DFT results

Crystal; Space group; Case; Functional; Result
Al2Cu3CoHf2; No. 156; neutral cobalt vacancy (VCo), 32-atom simulation cell; PBEsol; density of states N(E) averaged over approximately E_F ± 0.4 eV 0.518 states/eV per atom
Al2Ru4TaTi; No. 123; neutral aluminum vacancy (VAl) (site 2 of 2), 32-atom simulation cell; LDA; density of states N(E) averaged over approximately E_F ± 0.4 eV 0.715 states/eV per atom
IrPt11Ag4; Amm2; close pair; r2SCAN; "density of states N(E) averaged over approximately E_F ± 0.4 eV 0.798 states/eV per atom; defect–defect interaction energy (negative if attractive) -0.090 eV"
Cu4Ni; No. 139; -; PBEsol; density of states N(E) averaged over approximately E_F ± 0.4 eV 0.636 states/eV per atom
AlCu7; No. 225; zinc dopant on an aluminum site (ZnAl), on 1 of 4 sublattice sites; PBEsol; density of states N(E) averaged over approximately E_F ± 0.4 eV 0.290 states/eV per atom
cubic niobium carbide; -; -; PBEsol; density of states N(E) averaged over approximately E_F ± 0.4 eV 0.360 states/eV per atom
In6Ag6Ca; No. 12; neutral indium vacancy (VIn) (site 2 of 3), 26-atom simulation cell; r²SCAN+SOC; density of states N(E) averaged over approximately E_F ± 0.4 eV 0.344 states/eV per atom
Pt3IrSr2Ge4; No. 115; neutral strontium self-interstitial (Sr_i), 30-atom simulation cell; optPBE-vdW; density of states N(E) averaged over approximately E_F ± 0.4 eV 0.418 states/eV per atom
Ga2La6NO; No. 225; neutral gallium vacancy (VGa), 30-atom simulation cell; r2SCAN; density of states N(E) averaged over approximately E_F ± 0.4 eV 0.712 states/eV per atom
AgFeSc2; No. 123; neutral silver self-interstitial (Ag_i), 32-atom simulation cell; r²SCAN+rVV10; density of states N(E) averaged over approximately E_F ± 0.4 eV 0.455 states/eV per atom
Y2TaPt9; P4/mmm; neutral Pt vacancy (site 2 of 4), 24-atom cell; r²SCAN+SOC; density of states N(E) averaged over approximately E_F ± 0.4 eV 0.374 states/eV per atom
Ti2TaP; Cmcm; -; N12; density of states N(E) averaged over approximately E_F ± 0.4 eV 0.723 states/eV per atom
Zr2PtNi2; P4/mbm; Au substituting for Pt, 1 in 6; r2SCAN; density of states N(E) averaged over approximately E_F ± 0.4 eV 0.640 states/eV per atom
Cu4TeSe5; Pmmn; -; WC; density of states N(E) averaged over approximately E_F ± 0.4 eV 0.582 states/eV per atom
Cr2CoB2; P4/mbm; neutral Co vacancy, 40-atom cell; PBEsol; "density of states N(E) averaged over approximately E_F ± 0.4 eV 0.961 states/eV per atom; spin polarisation of the electronic states near the Fermi level -11.95 %; net spin magnetisation per cell 4.558 Bohr magnetons; maximum site-projected spin moment 0.404 Bohr magnetons"
Mg3AgCu2; P4/mmm; -; HISS; density of states N(E) averaged over approximately E_F ± 0.4 eV 0.248 states/eV per atom